Simulation summary

crystal	case	method	remark	segregation energy from a substitutional site in bulk Ru (negative if bound) [eV]
Si at the Σ7 (0001) twist grain boundary in hcp Ru	substituting for Ru 1.1 Å from the boundary plane, one solute atom per 1.33 nm²	r2SCAN meta-GGA	this method missed its lab check	-0.37